Simulation summary

GGA-PBEsol predicts that LiAlMn4Se8 (F-43m, #216) (remark: not the ground state) has a mean density of states in a window of roughly ±0.4 eV centred on EF of 0.604 states/eV per atom, a spin polarization near EF of 7.79 % and a maximum site-projected spin moment of 3.323 Bohr magnetons. PET-MAD-S 1.6 (machine-learned potential) gives Nb2S5 (Cmmm) a min. optical phonon freq. at Γ (imag. as negative) of -237.0 cm⁻¹. Experimentally, SbO2 (phase not stated) has a formation enthalpy of -113.5 kcal/mol (298 K). PBE+D3 gives SbO2 (antimony(III,V) oxide) (I41/amd, #141) an E_f of -1.2 eV per atom. WC gives Y4Pd4SiBi (P4/m, #83) (remark: doubtful: it includes the strain energy of another functional's geometry) an E_f of -0.9 eV per atom. GGA-PBE gives ordered CdS0.25Se0.375Te0.375 (Pm, #6) (remark: doubtful: the gap is so narrow that the bands may be crossed or inverted) a calculated bandgap of 0.1 eV. revPBE predicts that Tl3VSe4 (I-43m, #217) has a calculated bandgap of 1.6 eV. MS2 predicts that Ti2NbVSi4 (Pmm2, #25) has a calculated bandgap of 0.0 eV. DFT-LDA gives Al3Ni (Pm-3m, #221) a mean density of states in a window of roughly ±0.2 eV centred on EF of 0.463 states/eV per atom and an average vF of 7.377 10⁵ m/s. GGA-PBE gives Fe3Co2Ni (Cmmm, #65) (+1% (001) biaxial strain) a cell length a of 3.935 angstrom, a unit-cell edge length b of 11.81 angstrom, a c lattice constant of 2.969 angstrom, a density of 8.279 g/cm3, a mean nearest-neighbor separation of 2.456 angstrom and a shortest bond length from Ni to its first coordination sphere of 2.465 angstrom. GGA-PBE predicts that MgZnO2 (P3m1) (+1.5% biaxial strain in the (0001) plane, other dimensions held) (remark: without LO-TO splitting) has a highest optical phonon frequency at Γ of 497 cm⁻¹. r2SCAN meta-GGA predicts that Hf2Si2SO7 (Cm, #8) (under +3.6% shear between [100] and [010]) has an E_strained − E_unstrained of 2.669 meV atom⁻¹ and a stress in shear of 1.956 GPa. r2SCANh predicts that Li4TaCo3O8 (R-3m) has a total magnetic moment per atom of 0.6 μ_B/atom. r2SCAN meta-GGA gives Hf3GeO8 (P-4m2, #115) a harmonic average of the effective mass of holes over crystal directions of 1.421 m_0. MACE-MPA-0+D3(BJ) (machine-learned potential) predicts that Ti2N2ClBr (Pmm2) (+0.75% biaxial strain in the (001) plane) has a min. optical phonon freq. at Γ (imag. as negative) of 82.83 cm⁻¹. GGA-PBEsol gives LiLaHfTiO6 (F-43m, #216) (remark: doubtful) a harmonic average of the effective mass of holes over crystal directions of 1.411 m_0. r2SCAN meta-GGA predicts that TiW2B6 (R-3m, #166) (with the lattice vectors of TiMn2B6) has a calculated bandgap of 0.0 eV. GGA-PBEsol gives CdSnSeTe (P4/mmm, #123) a mean density of states in a window of roughly ±0.2 eV centred on EF of 0.239 states/eV per atom and an average vF of 6.409 10⁵ m/s. r2SCAN+D3(BJ) gives TlGaS2 (thallium gallium sulfide) (P3m1, #156) (remark: doubtful) a c lattice constant of 15.85 angstrom. PET-OMat-S+D3(BJ) (machine-learned potential) gives K2PtC2 (P-3m1, #164) (-2% (0001) biaxial strain) a volume per atom of 23 Å^3/atom. Measurements on TiO2 (phase not stated) find a formation enthalpy of -224.6 kcal/mol, or -3.247 eV/atom. DFT-LDA predicts that TiO2 (titania) (P42/nmc, #137) (remark: doubtful: it includes the strain energy of another functional's geometry) has an E_f of -3.3 eV per atom. MS2 predicts that Ge6STe5 (P1, #1) has a harmonic average of the effective mass of holes over crystal directions of 0.147 m_0. MACE-MPA-0 (machine-learned potential) gives HfTi2Ta2N5 (R3m, #160) a G_Hill of 93.41 GPa, an aggregate Young's modulus Y (VRH) of 252.0 GPa, an elastic stiffness coefficient c11 of 388.6 GPa, an elastic stiffness coefficient c12 of 196.1 GPa, an elastic stiffness coefficient c13 of 238.3 GPa and an elastic stiffness coefficient c33 of 381.0 GPa. GGA-PBEsol gives ordered Sr0.5Ca0.5SnO3 (Fm-3m, #225) a density of 5.789 g/cm3, a mean nearest-neighbor separation of 2.189 angstrom, a cell length a of 8.088 angstrom and a mean distance d_avg of the 6 nearest atoms from the Sn site of 2.022 angstrom. SevenNet-0 (machine-learned potential) gives TiTaNb2Co8 (P3m1, #156) a min. optical phonon freq. at Γ (imag. as negative) of 55.96 cm⁻¹.